DFT results

Mo_2 cluster on the bare buckled-dimer Si(100) surface in its p(2×2) cell (lowest-lying isomer found, unreacted with the support) was studied in r²SCAN+rVV10 (remark: this method missed its lab check; may include a change of the surface itself; rests on an intact structure that is metastable against reacting with the surface), where its binding energy per atom against isolated adatoms (positive if bound) equals 0.46 eV, its energy to detach one atom as an isolated adatom equals 0.92 eV, its energy per atom relative to the bulk metal equals 1.43 eV and its binding energy per atom against free atoms (positive if bound) equals 4.56 eV.

a 6-atom Ir cluster on bare rutile TiO2(110) (lowest form found, unreacted with the surface) was studied in GGA-PBEsol (remark: the same calculation in r2SCAN+rVV10 missed its lab check; depends on the slab's thickness), where its binding energy per atom against isolated adatoms (positive if bound) equals 2.57 eV, its energy to detach one atom as an isolated adatom equals 2.99 eV, its energy per atom relative to the bulk metal equals 2.55 eV, its binding energy per atom against free atoms (positive if bound) equals 5.83 eV, its energy to split into adsorbed clusters of 4 and 2 atoms equals 3.43 eV and its energy to split into adsorbed clusters of 3 and 3 atoms equals 3.85 eV.

Within GGA-PBEsol, a 4-atom copper nucleus on the clean distorted cubic TaN(100) surface (lowest-lying isomer found, unreacted with the support) (remark: the same calculation in r2SCAN+rVV10 missed its lab check; a soft, vacancy-free slab, unlike the real crystal) is found to have a binding energy per atom against isolated adatoms (positive if bound) of 0.73 eV, an energy to detach one atom as an isolated adatom of 1.04 eV, an energy per atom relative to the bulk metal of 0.95 eV, a binding energy per atom against free atoms (positive if bound) of 3.12 eV and an energy to split into adsorbed clusters of 2 and 2 atoms of 1.02 eV.

Mo_2 cluster on 1L-WSe2 (lowest-lying isomer found, unreacted with the support) was studied in rev-vdW-DF2 (remark: the same calculation in r2SCAN+rVV10 missed its lab check; rests on an intact structure that is metastable against reacting with the surface), where its binding energy per atom against isolated adatoms (positive if bound) equals 1.91 eV, its energy to detach one atom as an isolated adatom equals 3.82 eV, its energy per atom relative to the bulk metal equals 4.00 eV and its binding energy per atom against free atoms (positive if bound) equals 2.76 eV.

Ni3 cluster on Cu(111) (lowest-lying isomer found, unreacted with the support) was studied in r²SCAN+rVV10 (remark: this method missed its lab check), where its binding energy per atom against isolated adatoms (positive if bound) equals 0.51 eV, its energy to detach one atom as an isolated adatom equals 1.08 eV, its energy per atom relative to the bulk metal equals 1.20 eV and its binding energy per atom against free atoms (positive if bound) equals 3.65 eV.

Rh4 cluster on W(110) (lowest-lying isomer found, unreacted with the support) was studied in RPBE (remark: the same calculation in r2SCAN+rVV10 missed its lab check), where its binding energy per atom against isolated adatoms (positive if bound) equals 0.08 eV, its energy to detach one atom as an isolated adatom equals 0.21 eV, its energy per atom relative to the bulk metal equals -0.85 eV, its binding energy per atom against free atoms (positive if bound) equals 5.84 eV and its energy to split into adsorbed clusters of 2 and 2 atoms equals 0.37 eV.

Within RPBE, Ag_5/(2×2)-O/Ru(0001) (θ_O = 0.25 ML, O at hcp sites) (lowest-lying isomer found, unreacted with the support) (remark: the same calculation in r2SCAN+rVV10 missed its lab check; a larger cell may hold a lower, longer shape) is found to have a binding energy per atom against isolated adatoms (positive if bound) of 0.03 eV, an energy to detach one atom as an isolated adatom of -0.07 eV, an energy per atom relative to the bulk metal of 0.30 eV, a binding energy per atom against free atoms (positive if bound) of 1.72 eV and an energy to split into adsorbed clusters of 3 and 2 atoms of -0.02 eV.

Within rev-vdW-DF2, an adsorbed tungsten cluster of 3 atoms on clean AlN(10-10) (lowest-lying isomer found, unreacted with the support) (remark: the same calculation in r2SCAN+rVV10 missed its lab check) is found to have a binding energy per atom against isolated adatoms (positive if bound) of 2.02 eV, an energy to detach one atom as an isolated adatom of 2.79 eV, an energy per atom relative to the bulk metal of 2.96 eV and a binding energy per atom against free atoms (positive if bound) of 5.77 eV.

Within GGA-PBEsol, Ru_2/Gr (lowest-lying isomer found, unreacted with the support) (remark: the same calculation in r2SCAN+rVV10 missed its lab check) is found to have a binding energy per atom against isolated adatoms (positive if bound) of 0.78 eV, an energy to detach one atom as an isolated adatom of 1.55 eV, an energy per atom relative to the bulk metal of 4.66 eV and a binding energy per atom against free atoms (positive if bound) of 3.11 eV.

Within rev-vdW-DF2, 4-atom Co cluster on α-SiO2(101) (cristobalite) with a surface F density of 4.9 nm⁻² (lowest-lying isomer found, unreacted with the support) (remark: the same calculation in r2SCAN+rVV10 missed its lab check; rests on an intact structure that is metastable against reacting with the surface; a cluster changed between flat and heaped in this method; the flat form isn't level) is found to have a binding energy per atom against isolated adatoms (positive if bound) of 2.21 eV, an energy to detach one atom as an isolated adatom of 3.01 eV, an energy per atom relative to the bulk metal of 2.81 eV, a binding energy per atom against free atoms (positive if bound) of 2.36 eV and an energy to split into adsorbed clusters of 2 and 2 atoms of 3.07 eV.

Within r²SCAN+rVV10, In3 cluster on freestanding monolayer MoS2 with one in 16 top S atoms missing (lowest-lying isomer found, unreacted with the support) (remark: this method missed its lab check; each separated part has a vacancy of its own; a much lower form may have been missed; the flat form isn't level) is found to have a binding energy per atom against isolated adatoms (positive if bound) of -0.26 eV and an energy to detach one atom as an isolated adatom of -0.44 eV.

Ag_2 cluster on the bare buckled-dimer Ge(100) surface in its p(2×2) cell (lowest-lying isomer found, unreacted with the support) was studied in HSE06+D3(BJ)//r²SCAN+rVV10 (remark: the same calculation in r2SCAN+rVV10 missed its lab check; may include a change of the surface itself), where its binding energy per atom against isolated adatoms (positive if bound) equals 0.29 eV and its energy to detach one atom as an isolated adatom equals 0.57 eV.

Within GGA-PBEsol, an adsorbed iridium cluster of 3 atoms on clean TiC(100) (lowest-lying isomer found, unreacted with the support) (remark: the same calculation in r2SCAN+rVV10 missed its lab check) is found to have a binding energy per atom against isolated adatoms (positive if bound) of 0.84 eV, an energy to detach one atom as an isolated adatom of 1.46 eV, an energy per atom relative to the bulk metal of 1.59 eV and a binding energy per atom against free atoms (positive if bound) of 6.78 eV.

Within r²SCAN+rVV10, a 6-atom Mo cluster on TiN(111), with a full layer of O in the places of the next N (lowest form found, unreacted with the surface) (remark: this method missed its lab check; an idealized termination) is found to have a binding energy per atom against isolated adatoms (positive if bound) of 0.91 eV, an energy per atom relative to the bulk metal of 2.43 eV, a binding energy per atom against free atoms (positive if bound) of 3.56 eV, an energy to split into adsorbed clusters of 4 and 2 atoms of 2.44 eV and an energy to split into adsorbed clusters of 3 and 3 atoms of 3.04 eV.

Within r²SCAN+rVV10, an adsorbed silver cluster of 6 atoms on clean GaN(10-10) (lowest-lying isomer found, unreacted with the support) (remark: this method missed its lab check; a larger cell may hold a lower, longer shape) is found to have a binding energy per atom against isolated adatoms (positive if bound) of 0.71 eV, an energy to detach one atom as an isolated adatom of 0.65 eV, an energy per atom relative to the bulk metal of 0.76 eV, a binding energy per atom against free atoms (positive if bound) of 2.41 eV, an energy to split into adsorbed clusters of 4 and 2 atoms of 0.63 eV and an energy to split into adsorbed clusters of 3 and 3 atoms of 0.79 eV.

a 2-atom Cu cluster on hydroxylated monoclinic HfO2(-111), with 2.3 terminal OH and 2.3 bridging OH per nm² (lowest form found, unreacted with the surface) was studied in r²SCAN+rVV10 (remark: this method missed its lab check), where its binding energy per atom against isolated adatoms (positive if bound) equals 1.09 eV, its energy to detach one atom as an isolated adatom equals 2.17 eV, its energy per atom relative to the bulk metal equals 1.63 eV and its binding energy per atom against free atoms (positive if bound) equals 2.51 eV.